First-principles data

Crystal & System & Theory & Remark & Result \\
\hline
monoclinic HfO2(010) sandwiched between TiN(001) electrodes & Hf atom (bonded to 6 O at 2.00 to 2.36 Å and 1 N at 2.64 Å; 2.5 Å from the defect's centre; 2.8 Å into the monoclinic HfO2(010) from the electrode's outer plane) at an O vacancy (4.4 Å into the monoclinic HfO2(010) from the electrode's outer plane) in a stack & LAK ΔSCF on r²SCAN geometries & atoms' shifts narrowly missed their lab check; one small model of the interface; the stack has a lower, rebuilt form; a final state screened by an electron from the metal, up to 1 eV under the poorly screened one; the oxide's binding energies are probably too high & difference of the Hf 4f binding energy from that of gaseous HfF4 (the solid's counted from the Fermi level, and the gas's from the vacuum level) -8.33 eV \\
orthorhombic Hf0.5Zr0.5O2 sandwiched between two TiN(111) electrodes & Hf atom (bonded to 5 O at 2.05 to 2.42 Å and 1 Ti at 3.03 Å; 3.8 Å from the defect's centre; 2.7 Å into the orthorhombic Hf0.5Zr0.5O2 from the electrode's outer plane that the polarization points away from) at F on O's site (1.4 Å outside the electrode's outer plane that the polarization points away from) in a stack & PBEsol ΔSCF on r²SCAN geometries & atoms' shifts narrowly missed their lab check; one small model of the interface; atoms move off their sites; the stack's own moments are left out; a final state screened by an electron from the metal, up to 1 eV under the poorly screened one; the oxide's binding energies are probably too high & difference of the Hf 4f binding energy from that of gaseous HfF4 (the solid's counted from the Fermi level, and the gas's from the vacuum level) -8.99 eV \\
amorphous-Al2O3/bixbyite-In2O3(001) stack & added Hf atom (bonded to 6 O at 2.04 to 2.22 Å; 3.7 Å into the bixbyite In2O3 from the interface) at Hf on In's site with added H (charge +2; 3.6 Å into the bixbyite In2O3 from the interface) in a stack & PBEsol ΔSCF on HSE06 geometries & atoms' shifts narrowly missed their lab check; one small model of the interface & difference of the Hf 4f binding energy from that of gaseous HfF4 (the solid's counted from the valence band maximum of bixbyite In2O3, and the gas's from the vacuum level) -10.07 eV \\
m-HfO2(010) between Pt(111) electrodes & Hf atom (bonded to 5 O at 1.99 to 2.22 Å, 1 H at 2.31 Å and 1 Pt at 3.00 Å; bonded to the added H; 3.0 Å into the monoclinic HfO2(010) from the electrode's outer plane) at H on O's site (1.7 Å into the monoclinic HfO2(010) from the electrode's outer plane) in a stack & LAK ΔSCF on r²SCAN geometries & atoms' shifts narrowly missed their lab check; one small model of the interface; the oxide's binding energies are probably too high & difference of the Hf 4f binding energy from that of gaseous HfF4 (the solid's counted from the Fermi level, and the gas's from the vacuum level) -8.84 eV \\